Simulation summary

KGe3AsP2 (Pmc21) / r²SCAN+rVV10 / quadrupole coupling size (As): 54.4 MHz / highest NQR line (As): 28.1 MHz
LiMg14MnO16 (Pmmm) / r²SCAN+U / quadrupole coupling size (Mn): 28.1 MHz / highest NQR line (Mn): 8.26 MHz
Na3BaSr2As2P (Amm2) / r²SCAN+rVV10 / quadrupole coupling size (Sr): 38.6 MHz / highest NQR line (Sr): 6.43 MHz / field gradient Vzz (As): 2.38 ×10²¹ V/m² / field gradient's asymmetry (As): 0.93 / quadrupole coupling size (As): 17.9 MHz / highest NQR line (As): 10.2 MHz
Ba2Ir4GaGe4 (Cmcm) / r2SCAN meta-GGA / quadrupole coupling size (Ga): 45.5 MHz / highest NQR line (Ga): 23.8 MHz
RbCON4H (P-1) / r2SCAN meta-GGA / quadrupole coupling size (H): 0.151 MHz / highest NQR line (H): 0.123 MHz
K3Zn2NiF9 (P-3m1) / r²SCAN+U / quadrupole coupling size (Ni): 0.048 MHz / highest NQR line (Ni): 0.024 MHz
BaCu(SeO4)2 (P-1) / r²SCAN+U / quadrupole coupling size (Cu): 125 MHz / highest NQR line (Cu): 62.6 MHz / field gradient Vzz (Se): -2.30 ×10²¹ V/m² / field gradient's asymmetry (Se): 0.94
Rb3Mg2I2Br5 (I4/mmm) / r²SCAN+rVV10 / quadrupole coupling size (I): 262 MHz / highest NQR line (I): 78.6 MHz
Ti3Ta2MoB4 (Amm2) / r2SCAN meta-GGA / quadrupole coupling size (Mo): 1.57 MHz / highest NQR line (Mo): 0.471 MHz
Ni14CuZn (Amm2) / r2SCAN meta-GGA / quadrupole coupling size (Zn): 3.23 MHz / highest NQR line (Zn): 0.951 MHz
La2MgIr2 (C2/c) / r2SCAN meta-GGA / quadrupole coupling size (Mg): 13.2 MHz / highest NQR line (Mg): 3.87 MHz
Ta4GeB (P4/mcc) / r2SCAN meta-GGA / quadrupole coupling size (Ge): 57.0 MHz / highest NQR line (Ge): 9.50 MHz / field gradient Vzz (B): 1.16 ×10²¹ V/m² / field gradient's asymmetry (B): 0.00 / quadrupole coupling size (B): 1.14 MHz / highest NQR line (B): 0.571 MHz
Ta5AlB2 (I4/mcm) / r2SCAN meta-GGA / quadrupole coupling size (B): 0.664 MHz / highest NQR line (B): 0.332 MHz
SrPdZn6 (P4/mmm) / r2SCAN meta-GGA / quadrupole coupling size (Pd): 22.5 MHz / highest NQR line (Pd): 6.74 MHz
C16H13Cl2FN2OS (P-1) / r²SCAN+rVV10 / quadrupole coupling size (S): 27.2 MHz / highest NQR line (S): 14.2 MHz / field gradient Vzz (F): 27.7 ×10²¹ V/m² / field gradient's asymmetry (F): 0.18
SrCa2BiN (P4/mmm) / r²SCAN+rVV10 / quadrupole coupling size (Ca): 9.43 MHz / highest NQR line (Ca): 2.02 MHz / field gradient Vzz (Bi): 21.0 ×10²¹ V/m² / field gradient's asymmetry (Bi): 0.00 / quadrupole coupling size (Bi): 214 MHz / highest NQR line (Bi): 35.7 MHz
MoMn4Ir (F-43m) / r2SCAN meta-GGA / quadrupole coupling size (Mn): 30.0 MHz / highest NQR line (Mn): 9.01 MHz
Mn2NiRh5B2 (P4/mbm) / r2SCAN meta-GGA / quadrupole coupling size (Ni): 7.81 MHz / highest NQR line (Ni): 3.92 MHz / field gradient Vzz (B): 0.41 ×10²¹ V/m² / field gradient's asymmetry (B): 0.34 / quadrupole coupling size (B): 0.399 MHz / highest NQR line (B): 0.204 MHz
Y4AsTe2S (P2/m) / r²SCAN+rVV10 / quadrupole coupling size (S): 0.824 MHz / highest NQR line (S): 0.431 MHz
KRu2O8 (C2/m) / r2SCAN meta-GGA / quadrupole coupling size (Ru): 30.0 MHz / highest NQR line (Ru): 8.87 MHz
LaZr (Pbcm) / r2SCAN meta-GGA / quadrupole coupling size (Zr): 26.0 MHz / highest NQR line (Zr): 7.73 MHz
NaLi4AuO4 (C2/m) / r2SCAN meta-GGA / quadrupole coupling size (O): 8.93 MHz / highest NQR line (O): 2.66 MHz
BaCoRhGe2 (I-4m2) / r2SCAN meta-GGA / quadrupole coupling size (Ge): 21.1 MHz / highest NQR line (Ge): 3.50 MHz
MoRuZn (I4mm) / r2SCAN meta-GGA / quadrupole coupling size (Ru): 56.0 MHz / highest NQR line (Ru): 16.8 MHz / field gradient Vzz (Zn): -0.82 ×10²¹ V/m² / field gradient's asymmetry (Zn): 0.00 / quadrupole coupling size (Zn): 2.43 MHz / highest NQR line (Zn): 0.730 MHz
LiAlGeS4 (I-4) / r2SCAN meta-GGA / quadrupole coupling size (Al): 1.90 MHz / highest NQR line (Al): 0.571 MHz / field gradient Vzz (Ge): 0.139 ×10²¹ V/m² / field gradient's asymmetry (Ge): 0.00 / quadrupole coupling size (Ge): 0.661 MHz / highest NQR line (Ge): 0.110 MHz
Ag3ScSb3Se8 (R-3m) / r2SCAN meta-GGA / quadrupole coupling size (Sb): 36.7 MHz / highest NQR line (Sb): 10.9 MHz
Hf4NiAs (I422) / r2SCAN meta-GGA / quadrupole coupling size (Ni): 4.56 MHz / highest NQR line (Ni): 2.28 MHz / field gradient Vzz (As): 9.37 ×10²¹ V/m² / field gradient's asymmetry (As): 0.00 / quadrupole coupling size (As): 70.4 MHz / highest NQR line (As): 35.2 MHz
NbV2Sn (P4/mmm) / r2SCAN meta-GGA / quadrupole coupling size (V): 6.53 MHz / highest NQR line (V): 1.36 MHz / field gradient Vzz (Sn): 7.22 ×10²¹ V/m² / field gradient's asymmetry (Sn): 0.00
Li3Sc2VO6 (P-1) / r²SCAN+U / quadrupole coupling size (V): 8.49 MHz / highest NQR line (V): 1.81 MHz
InZrS2 (P3m1) / r²SCAN+rVV10 / quadrupole coupling size (Zr): 11.1 MHz / highest NQR line (Zr): 3.34 MHz
paraelectric antimony sulfoiodide (Pnma) / r²SCAN+rVV10 / quadrupole coupling size (S): 11.6 MHz / highest NQR line (S): 6.56 MHz / field gradient Vzz (I): -32.2 ×10²¹ V/m² / field gradient's asymmetry (I): 0.51 / quadrupole coupling size (I): 536 MHz / highest NQR line (I): 154 MHz
Ti2VAl3 (Cmmm) / r2SCAN meta-GGA / quadrupole coupling size (V): 1.77 MHz / highest NQR line (V): 0.352 MHz